When LaLuSe3 (Pnma) is calculated with MACE-MPA-0 (machine-learned potential) (remark: without LO-TO splitting), the top optical phonon is 196 cm-1.

When PtAl5 (P-3m1) is calculated with PET-OMat-S (machine-learned potential), the volume is 16.1 Å³/atom.